Calculated properties

kyanite (Al2SiO5), temperature: 600
functional: Boltzmann equation in the hybrid HSE06
orientation-averaged phonon thermal conductivity at 600 K calculated with the HSE06 hybrid functional: 10.2 W m⁻¹ K⁻¹
lowest principal lattice thermal conductivity (LTC) at 600 K from an HSE06 phonon BTE calculation: 9.19 W m⁻¹ K⁻¹
HSE06 Boltzmann-transport lattice thermal conductivity anisotropy (highest/lowest direction) at 600 K: 1.28
average fractional linewidth Γ/ω at T = 600 K from the HSE06 phonon BTE: 1.96 %
HSE06 BTE fraction of phonon thermal conductivity arising from intermode tunneling at 600 K: 14.79 %